{"formula": "NbTi3Si4", "sg": "Pmmm", "case": "+1.5% biaxial strain in the (001) plane", "xc": "PBEsol", "first-shell Nb bond distance (max.) [Å]": 2.881, "out-of-plane strain ε⊥ for the (001) orientation [%]": -1.497}
{"formula": "RbSn2As3O12", "sg": "R-3", "case": "in the RbSn2P3O12 lattice", "xc": "r²SCAN", "mh* (harmonic average over directions) [m₀]": 2.603}
{"formula": "LaSc2S4Cl", "sg": "P4/mmm", "xc": "PBEsol", "B0 [GPa]": 59}
{"formula": "SrAl2ZrO6", "sg": "P4/mmm", "case": "4 GPa", "xc": "HSE06@PBE", "calculated electronic band gap [eV]": 3.65}
{"formula": "Li5NbO5", "sg": "C2/m", "xc": "PBE", "remark": "doubtful", "mh* (harmonic average over directions) [m₀]": 1.830}
{"formula": "MgZnO2", "sg": "R-3m", "case": "+1% uniaxial strain along [11-20]", "xc": "PBEsol", "remark": "without LO-TO splitting", "highest-frequency Γ mode without LO–TO splitting [cm^-1]": 610}
{"formula": "YbSnWO6", "sg": "P4mm", "xc": "r²SCAN", "remark": "doubtful: it includes the strain energy of another functional's geometry", "enthalpy of formation [eV per atom]": -2.40}
{"formula": "cotunnite-type CaH2", "case": "[001]–[100] shear strain: +4.5%", "xc": "PBE0@PBE", "calculated electronic band gap [eV]": 4.83}